Simulation summary

Q: What does DFT (LDA) give for AlIn$_2$P$_2$As (I$\bar{4}$m2)?
A: The conduction-band effective mass is 0.08 m₀.

Q: What does WC give for Al$_3$PAs$_2$ (P3m1)?
A: The conduction-band effective mass is 0.31 m₀.